Computed values

Q: What does HSE06 hybrid DFT give for a defect pair of a Ti-for-Si substitution and an As-for-Si substitution in 4H-silicon carbide (4H polytype, charge 0, spin 1/2, on the hexagonal site of Si and the quasi-cubic site of Si, about Cs symmetry, nucleus: Si with 4 C at 1.84 to 1.91 Å, 3.0 Å from the atom with the most spin) (remark: the isotropic part lacks core polarization)?
A: The eigenvalue of A(²⁹Si) closest to zero is -45.5 MHz, the ²⁹Si principal hyperfine coupling constant (intermediate in magnitude) is -46.0 MHz and the largest-magnitude principal component of A(²⁹Si) is -50.3 MHz.